r²SCAN+U run on CrSbO4 (space group No. 65) finished: largest atom-resolved magnetic moment = 2.44 Bohr magnetons, magnetization = 0.00 T, energy of the lowest non-ferromagnetic order relative to the ferromagnetic state = -2 meV per magnetic atom
DFT-r2SCAN run on C15 NbCo2 finished: largest atom-resolved magnetic moment = 1.60 Bohr magnetons, magnetization = 1.00 T, absolute value of the spin polarization at E_F = 4 %, energy of the lowest non-ferromagnetic order relative to the ferromagnetic state = 67 meV per magnetic atom
DFT-r2SCAN run on Mn4FeGa (space group No. 12) finished: largest atom-resolved magnetic moment = 3.42 Bohr magnetons, magnetization = 0.00 T, absolute value of the spin polarization at E_F = 0.00 %, energy of the lowest non-ferromagnetic order relative to the ferromagnetic state = -171 meV per magnetic atom
DFT-HSE06 run on Gd8MnAl7O24 (space group No. 2) (remark: the magnetic order is undecided) finished: largest atom-resolved magnetic moment = 6.88 Bohr magnetons, magnetization = 0.67 T, energy of the lowest non-ferromagnetic order relative to the ferromagnetic state = -3 meV per magnetic atom
DFT-r2SCAN run on YFe10Si2 (space group No. 71) finished: largest atom-resolved magnetic moment = 2.85 Bohr magnetons, magnetization = 1.68 T, absolute value of the spin polarization at E_F = 32 %, energy of the lowest non-ferromagnetic order relative to the ferromagnetic state = 169 meV per magnetic atom [experiment: YFe10Si2 (ThMn12 type, I4/mmm): saturation moment per atom = 1.082 μB (77 K)]
DFT-r2SCAN run on VMnP2 (space group Pmc21) (remark: the magnetic order is undecided) finished: largest atom-resolved magnetic moment = 2.91 Bohr magnetons, magnetization = 0.00 T, absolute value of the spin polarization at E_F = 0.00 %, energy of the lowest non-ferromagnetic order relative to the ferromagnetic state = -5 meV per magnetic atom
DFT-r2SCAN run on Zr2FeSi2 (space group No. 12) finished: largest atom-resolved magnetic moment = 1.89 Bohr magnetons, magnetization = 0.00 T, absolute value of the spin polarization at E_F = 0.00 %, energy of the lowest non-ferromagnetic order relative to the ferromagnetic state = -72 meV per magnetic atom
r²SCAN+U run on Zn2FeCr3O8 (space group R-3m) finished: largest atom-resolved magnetic moment = 3.99 Bohr magnetons, magnetization = 0.00 T, energy of the lowest non-ferromagnetic order relative to the ferromagnetic state = -34 meV per magnetic atom
r²SCAN+U run on Bi16Ni7MoO48 (space group No. 12) (remark: the magnetic order is undecided) finished: largest atom-resolved magnetic moment = 1.70 Bohr magnetons, magnetization = 0.03 T, absolute value of the spin polarization at E_F = 2 %, energy of the lowest non-ferromagnetic order relative to the ferromagnetic state = -8 meV per magnetic atom
r²SCAN+rVV10 run on Li2BaAs (space group No. 59) finished: largest atom-resolved magnetic moment = 0.09 Bohr magnetons, magnetization = 0.00 T
DFT-HSE06 run on Sr7CoMn4Sb4O24 (space group No. 1) finished: largest atom-resolved magnetic moment = 3.28 Bohr magnetons, magnetization = 0.31 T, energy of the lowest non-ferromagnetic order relative to the ferromagnetic state = -1 meV per magnetic atom
r²SCAN+rVV10 run on Ba4Zn (space group I4/mmm) finished: largest atom-resolved magnetic moment = 0.13 Bohr magnetons, magnetization = 0.00 T, absolute value of the spin polarization at E_F = 0.00 %, energy of the lowest non-ferromagnetic order relative to the ferromagnetic state = -8 meV per magnetic atom
DFT-r2SCAN run on Sc3Co2In4 (space group No. 174) (remark: the magnetic order is undecided) finished: largest atom-resolved magnetic moment = 1.10 Bohr magnetons, magnetization = 0.04 T, absolute value of the spin polarization at E_F = 35 %, energy of the lowest non-ferromagnetic order relative to the ferromagnetic state = -15 meV per magnetic atom
r²SCAN+U run on V3W2O12 (space group No. 60) finished: largest atom-resolved magnetic moment = 0.61 Bohr magnetons, magnetization = 0.13 T, absolute value of the spin polarization at E_F = 100 %, energy of the lowest non-ferromagnetic order relative to the ferromagnetic state = 9 meV per magnetic atom
DFT-r2SCAN run on TiFe31Pd32 (space group No. 139) finished: largest atom-resolved magnetic moment = 3.29 Bohr magnetons, magnetization = 1.42 T, absolute value of the spin polarization at E_F = 59 %, energy of the lowest non-ferromagnetic order relative to the ferromagnetic state = 20 meV per magnetic atom
DFT-r2SCAN run on VNiGa (space group P63/mmc) finished: largest atom-resolved magnetic moment = 1.53 Bohr magnetons, magnetization = 0.00 T, absolute value of the spin polarization at E_F = 0.00 %, energy of the lowest non-ferromagnetic order relative to the ferromagnetic state = -165 meV per magnetic atom